First-principles data

Task: estimate the r2SCAN meta-GGA result for missing oxygen atom in amorphous In-Zn oxide with an In-to-Zn atomic ratio of 2:1 (168-atom cell, configuration 3) (remark: a learned potential made the glass; not checked against measurements; corrected for the glass's own relaxation; a lower path may be missing).
Answer: long-range migration barrier from the deepest site (charge +2) 1.20 eV

Task: estimate the DD-PBE0 result for an O vacancy in amorphous InGaZnO4 of low density (4.75 g/cm³) (168-atom sample no. 3) (remark: a learned potential made the glass; not checked against measurements).
Answer: long-range migration barrier from the deepest site (charge +2) 1.62 eV

Task: estimate the HISS result for H interstitial in amorphous In-Zn-O (In:Zn = 1:1) (162-atom cell, configuration 6) (remark: a learned potential made the glass; the activation energy is too high, to judge by measurements; the highest saddle's energy is only estimated).
Answer: long-range migration barrier from the deepest site (charge +1) 1.20 eV

Q: What does r2SCAN meta-GGA give for interstitial H in amorphous Ga-Zn oxide (Ga:Zn = 2:1) (168-atom sample no. 8) (remark: a learned potential made the glass; the activation energy is too high, to judge by measurements)?
A: The long-range migration barrier from the deepest site (charge +1) is 1.32 eV.

Task: estimate the r2SCAN meta-GGA result for missing oxygen atom in amorphous Ga-Zn oxide with an Ga-to-Zn atomic ratio of 1:5 (150-atom cell, configuration 7) (remark: a learned potential made the glass; not checked against measurements; corrected for the glass's own relaxation).
Answer: long-range migration barrier from the deepest site (charge +2) 1.26 eV

Q: What does DD-PBE0 give for V_O defect in amorphous In-Ga-Zn oxide, In/Ga/Zn = 1/1/4 (156-atom cell, configuration 1) (remark: a learned potential made the glass; not checked against measurements)?
A: The long-range migration barrier from the deepest site (charge +2) is 1.70 eV.

Task: estimate the DD-PBE0 result for V_O defect in amorphous In-Ga-Zn oxide, In/Ga/Zn = 3/1/1 (168-atom cell, configuration 8) (remark: a learned potential made the glass; not checked against measurements).
Answer: long-range migration barrier from the deepest site (charge +2) 1.55 eV

Q: What does HISS give for interstitial H in amorphous Ga-Zn oxide (Ga:Zn = 5:1) (174-atom sample no. 4) (remark: a learned potential made the glass; the activation energy is too high, to judge by measurements)?
A: The long-range migration barrier from the deepest site (charge +1) is 1.74 eV.

Q: What does r2SCAN meta-GGA give for interstitial H in amorphous In-Zn oxide (In:Zn = 1:2) (156-atom sample no. 7) (remark: a learned potential made the glass; the activation energy is too high, to judge by measurements; a lower path may be missing)?
A: The long-range migration barrier from the deepest site (charge +1) is 1.31 eV.

Q: What does HSE06 hybrid DFT give for H interstitial in amorphous In-Ga-Zn-O (In:Ga:Zn = 2:1:2) (161-atom cell, configuration 2) (remark: a learned potential made the glass; the activation energy is too high, to judge by measurements)?
A: The long-range migration barrier from the deepest site (charge +1) is 1.54 eV.

Q: What does DD-PBE0 give for an O vacancy in amorphous In-Ga-Zn oxide (In:Ga:Zn = 2:1:3) (162-atom sample no. 7) (remark: a learned potential made the glass; not checked against measurements)?
A: The long-range migration barrier from the deepest site (charge +2) is 1.52 eV.

Task: estimate the HSE06 hybrid DFT result for interstitial H in amorphous In-Ga-Zn oxide (In:Ga:Zn = 1:3:6) (154-atom sample no. 4) (remark: a learned potential made the glass; the activation energy is too high, to judge by measurements).
Answer: long-range migration barrier from the deepest site (charge +1) 1.15 eV

Q: What does r2SCAN meta-GGA give for V_O defect in amorphous In-Ga-Zn oxide, In/Ga/Zn = 3/1/2 (168-atom cell, configuration 2) (remark: a learned potential made the glass; not checked against measurements)?
A: The long-range migration barrier from the deepest site (charge +2) is 1.44 eV.

Task: estimate the DD-PBE0 result for H interstitial in amorphous In-Ga-Zn-O (In:Ga:Zn = 1:2:1) (171-atom cell, configuration 2) (remark: a learned potential made the glass; the activation energy is too high, to judge by measurements).
Answer: long-range migration barrier from the deepest site (charge +1) 1.26 eV

Task: estimate the r2SCAN meta-GGA result for H interstitial in amorphous In-Ga-O (In:Ga = 2:1) (180-atom cell, configuration 4) (remark: a learned potential made the glass; the activation energy is too high, to judge by measurements).
Answer: long-range migration barrier from the deepest site (charge +1) 1.33 eV

Task: estimate the DD-PBE0 result for H interstitial in amorphous In-Ga-Zn-O (In:Ga:Zn = 2:3:1) (174-atom cell, configuration 2) (remark: a learned potential made the glass; the activation energy is too high, to judge by measurements).
Answer: long-range migration barrier from the deepest site (charge +1) 1.48 eV

Q: What does r2SCAN meta-GGA give for H interstitial in amorphous In-Ga-Zn-O (In:Ga:Zn = 1:4:1) (174-atom cell, configuration 2) (remark: a learned potential made the glass; the activation energy is too high, to judge by measurements)?
A: The long-range migration barrier from the deepest site (charge +1) is 1.38 eV.

Task: estimate the DD-PBE0 result for an O vacancy in amorphous In-Ga-Zn oxide (In:Ga:Zn = 5:1:3) (168-atom sample no. 1) (remark: a learned potential made the glass; not checked against measurements; a lower path may be missing).
Answer: long-range migration barrier from the deepest site (charge +2) 1.23 eV

Task: estimate the HSE06 hybrid DFT result for an O vacancy in amorphous In2O3 (180-atom sample no. 5) (remark: a learned potential made the glass; not checked against measurements).
Answer: long-range migration barrier from the deepest site (charge +2) 1.14 eV

Task: estimate the r2SCAN meta-GGA result for an O vacancy in amorphous In-Ga oxide (In:Ga = 1:1) (180-atom sample no. 4) (remark: a learned potential made the glass; not checked against measurements; corrected for the glass's own relaxation).
Answer: long-range migration barrier from the deepest site (charge +2) 1.51 eV

Q: What does r2SCAN meta-GGA give for H interstitial in amorphous In-Zn-O (In:Zn = 5:1) (174-atom cell, configuration 6) (remark: a learned potential made the glass; the activation energy is too high, to judge by measurements)?
A: The long-range migration barrier from the deepest site (charge +1) is 1.33 eV.

Q: What does r2SCAN meta-GGA give for H interstitial in amorphous In-Zn-O (In:Zn = 1:3) (153-atom cell, configuration 5) (remark: a learned potential made the glass; the activation energy is too high, to judge by measurements)?
A: The long-range migration barrier from the deepest site (charge +1) is 1.41 eV.

Task: estimate the HSE06 hybrid DFT result for missing oxygen atom in amorphous In-Ga oxide with an In-to-Ga atomic ratio of 1:2 (180-atom cell, configuration 5) (remark: a learned potential made the glass; not checked against measurements).
Answer: long-range migration barrier from the deepest site (charge +2) 1.18 eV

Q: What does HSE06 hybrid DFT give for H interstitial in amorphous Ga-Zn-O (Ga:Zn = 1:1) (162-atom cell, configuration 2) (remark: a learned potential made the glass; the activation energy is too high, to judge by measurements)?
A: The long-range migration barrier from the deepest site (charge +1) is 1.32 eV.